Computed values

formula, system, functional, remark, result
"SiMe3Cl adsorbed on Si(110), with one H on each top Si atom", "coverage 0.80 per nm², intact", r²SCAN+rVV10, -, minimum nonbonded Cl(ads)···H(surf) distance 3.08 angstrom
Si(nPr)Cl3 adsorbed on β-Si3N4(0001) with 6.0 F and 6.0 NH per nm², molecularly adsorbed at 0.67 per nm², r²SCAN+rVV10, -, minimum nonbonded Cl(ads)···H(surf) distance 2.71 angstrom; maximum change in Si–Cl bond length upon adsorption 0.016 angstrom
SiCl4 adsorbed on amorphous SiO2 with 4.1 Si-CH3 per nm², "coverage 0.69 per nm², intact", r²SCAN+rVV10, "one small patch, and a learned potential made the glass; at best metastable, as a reacted form is lower in r2SCAN+rVV10", minimum nonbonded Cl(ads)···H(surf) distance 2.84 angstrom; maximum change in Si–Cl bond length upon adsorption 0.006 angstrom
"SiH2Cl2 adsorbed on 4H-SiC(0001), with one OH on each top Si atom", "coverage 1.02 per nm², intact", r²SCAN+rVV10, an idealized termination, minimum nonbonded Cl(ads)···H(surf) distance 2.82 angstrom; maximum change in Si–Cl bond length upon adsorption 0.004 angstrom; maximum change in Si–H bond length upon adsorption -0.002 angstrom